First-principles data

crystal; system; theory; remark; result
indium gallium oxide (amorphous, 2 In per 1 Ga); "In atom (neighbours O at 2.10, 2.15, 2.19, 2.23, 2.25 and 2.27 Å; nearest metal Ga at 2.99 Å; 4.2 Å from the defect) at an O vacancy (charge +1; the missing O was bonded to 4 In; nearest metals In at 2.1 Å, In at 2.1 Å, In at 2.4 Å, In at 2.4 Å and Ga at 3.8 Å)"; r2SCAN; "not checked against measurements; a learned potential made the glass; it may ionize in a larger cell; this method's Ga and In couplings were 30 to 70% too small in two measured radicals; the isotropic part lacks core polarization"; "Fermi contact term for ¹¹⁵In 98.0 MHz; A_min(¹¹⁵In) (hyperfine principal value of smallest magnitude) 95.0 MHz; principal value of A(¹¹⁵In) with the second-largest magnitude 95.0 MHz; ¹¹⁵In hyperfine coupling tensor principal component (largest in magnitude) 103 MHz"
amorphous In-Ga-Zn-O (In:Ga:Zn = 5:1:3); "Ga atom (bonded to 5 O; 4.00 Å from the defect) at interstitial H (charge -1; as H on metal; nearest metals In at 1.8 Å, Zn at 1.9 Å, In at 2.7 Å, Zn at 2.8 Å and Zn at 3.6 Å)"; HSE06 on r2SCAN geometries; "such values missed their lab check; a learned potential made the glass; usually not the lowest form at this charge"; ⁷¹Ga quadrupole coupling C_Q (eQV_zz/h) -26.3 MHz